DFT results

gamma-tritin tetranitride was studied in r2SCAN, where its crystallographic density Dx equals 7.42 g/cc, its decomposition energy (negative if stable) equals 89 meV per atom and its cohesive energy Ec equals 4.05 eV atom⁻¹. In experiments on it, the density is 7.42 g/cm³ (γ, spinel).

zinc-blende cadmium(II) selenide (F-43m) was studied in r²SCAN+rVV10, where its crystallographic density Dx equals 5.60 g/cc and its cohesive energy Ec equals 2.74 eV atom⁻¹. In the lab, it shows a density of 5.674 g/cm³ (sphalerite). In the lab, CdSe (P63mc) shows a cohesive energy of 108.8 kcal/mol (atomization energy per formula unit).

Rb2Sn2Te3 (C2/c) was studied in r²SCAN+rVV10, where its crystallographic density Dx equals 4.78 g/cc, its decomposition energy (negative if stable) equals 57 meV per atom and its cohesive energy Ec equals 3.00 eV atom⁻¹.

Within r2SCAN, Hf3CN2 (Immm) is found to have a crystallographic density Dx of 13.38 g/cc and an electronic density of states at the Fermi level N(EF) of 0.249 per eV per atom.

lutetium sesquitelluride (Fddd) was studied in r2SCAN, where its crystallographic density Dx equals 7.31 g/cc, its decomposition energy (negative if stable) equals -149 meV per atom and its cohesive energy Ec equals 4.65 eV atom⁻¹. In experiments on Lu2Te3 (Fddd), the density is 7.8 g/cm³.

Within r²SCAN0, Ba16YZr7O32 (P4/mmm) is found to have a crystallographic density Dx of 6.03 g/cc and a decomposition energy (negative if stable) of 23 meV per atom.

Within r2SCAN, PaErO4 (P4/mmm) is found to have a crystallographic density Dx of 10.12 g/cc and a decomposition energy (negative if stable) of -150 meV per atom.

AgCu4Nd (F-43m) was studied in r²SCAN+rVV10, where its crystallographic density Dx equals 9.21 g/cc, its decomposition energy (negative if stable) equals -19 meV per atom and its electronic density of states at the Fermi level N(EF) equals 0.42 per eV per atom.

Within r2SCAN, Co (Fm-3m) is found to have a crystallographic density Dx of 9.03 g/cc, a decomposition energy (negative if stable) of 6 meV per atom, a cohesive energy Ec of 4.73 eV atom⁻¹ and an electronic density of states at the Fermi level N(EF) of 0.62 per eV per atom. Measurements on it find a density of 8.7 g/cm³ (α, fcc, high-temperature phase) and a cohesive energy of 440 kJ/mol (fcc, heat of atomization at 298 K).

Within revTPSS, Ag5MgSr (I-4m2) is found to have a crystallographic density Dx of 7.68 g/cc and an electronic density of states at the Fermi level N(EF) of 0.36 per eV per atom.

Within r2SCAN, PdSi (P213) is found to have a crystallographic density Dx of 7.88 g/cc, a decomposition energy (negative if stable) of 213 meV per atom, a cohesive energy Ec of 4.68 eV atom⁻¹ and an electronic density of states at the Fermi level N(EF) of 0.21 per eV per atom. In experiments on PdSi (MnP type, Pnma), the density is 7.693 g/cm³ (X-ray density).

Within r²SCAN+U, HfV3O9 (Cc) is found to have a crystallographic density Dx of 3.61 g/cc and a decomposition energy (negative if stable) of 51 meV per atom.

Be4Mo (I4/mmm) was studied in r2SCAN, where its crystallographic density Dx equals 4.78 g/cc, its decomposition energy (negative if stable) equals 80 meV per atom, its cohesive energy Ec equals 4.31 eV atom⁻¹ and its electronic density of states at the Fermi level N(EF) equals 0.07 per eV per atom.

Within r2SCAN, Au3HfTe4 (P-43m) is found to have a crystallographic density Dx of 8.76 g/cc, a decomposition energy (negative if stable) of 37 meV per atom, a cohesive energy Ec of 3.60 eV atom⁻¹ and an electronic density of states at the Fermi level N(EF) of 0.54 per eV per atom.

Ra3Sb2O8 (R-3m) was studied in r2SCAN, where its crystallographic density Dx equals 7.20 g/cc, its decomposition energy (negative if stable) equals 42 meV per atom and its cohesive energy Ec equals 4.75 eV atom⁻¹.

Within r2SCAN, Zn6Ni (Cmcm) is found to have a crystallographic density Dx of 7.71 g/cc, a decomposition energy (negative if stable) of 48 meV per atom, a cohesive energy Ec of 2.02 eV atom⁻¹ and an electronic density of states at the Fermi level N(EF) of 0.25 per eV per atom.